Simulation summary

| Compound | Space group | System | Method | Remark | Surface energy [J/m2] |
|---|---|---|---|---|---|
| Zr3MgO4N2 (211) surface | P1, #1 | - | r2SCAN meta-GGA | - | 1.48 |
| Hf3SiC2 (0001) surface | P63/mmc, #194 | - | r2SCAN meta-GGA | - | 2.45 |
| strontium hafnium sulfide (Sr2HfS3) | P63/mmc, #194 | (10-11) face | r²SCAN+rVV10 | may be polar | 0.88 |
| terbium cadmium germanide (Tb2CdGe2) | P4/mbm, #127 | (310) face | r2SCAN meta-GGA | - | 1.16 |
| GaCu2BS4 (102) surface | I-42m, #121 | - | r²SCAN+rVV10 | - | 0.59 |
| tantalum niobium beryllium boride (TaNb3Be4B4) | P42cm, #101 | (110) face | r2SCAN meta-GGA | - | 3.88 |
| tantalum ruthenium boride (TaRu3B) | Pm-3m, #221 | (110) face | r2SCAN meta-GGA | - | 2.89 |
| intermetallic K2MgSn (0001) surface | P63/mmc, #194 | - | r2SCAN meta-GGA | - | 0.10 |
| yttrium cobalt carbide (YCoC) | Cmcm, #63 | (021) face | r2SCAN meta-GGA | - | 1.29 |
| intermetallic Ti6Ni5Ga (001) surface | P-1, #2 | - | r2SCAN meta-GGA | - | 1.91 |
| intermetallic ZrMn2Be3 (11-21) surface | P6/mmm, #191 | - | r2SCAN meta-GGA | - | 2.24 |
| α-silver aluminum oxide (01-12) surface | - | - | r2SCAN meta-GGA | - | 0.99 |
| selenospinel Rh2CuSe4 (311) surface | - | - | r2SCAN meta-GGA | - | 0.78 |
| AlFe4GeO8 (010) surface | P21, #4 | - | r2SCAN meta-GGA | may be polar | 1.27 |
| AgSbTeO6 | Imma | (112) surface | r2SCAN meta-GGA | - | 1.21 |
| indium vanadium molybdenum fluoride (InVMoF6) | Ima2, #46 | (011) face | r2SCAN meta-GGA | - | 0.57 |
| TiHfLa3LiO9 (001) surface | P21/c, #14 | - | r2SCAN meta-GGA | - | 1.27 |
| manganese beryllium boride (Mn5BeB2) | I4/mcm, #140 | (102) face | r2SCAN meta-GGA | - | 2.29 |
| Cd2HgTeSe2 (010) surface | Imm2, #44 | - | r2SCAN meta-GGA | - | 0.23 |
| intermetallic Hf4Os3Au (111) surface | Im-3m, #229 | - | r2SCAN meta-GGA | - | 2.32 |
| intermetallic MoMn4Fe3 (10-14) surface | R-3m, #166 | - | r2SCAN meta-GGA | - | 2.17 |
| AuCrS2 | P63/mmc | (11-20) surface | r2SCAN meta-GGA | - | 0.78 |
| scandium orthoaluminate (10-14) surface | R3c, #161 | - | r2SCAN meta-GGA | - | 1.80 |
| W4TiSiB2 (103) surface | I4/mcm, #140 | - | r2SCAN meta-GGA | - | 3.46 |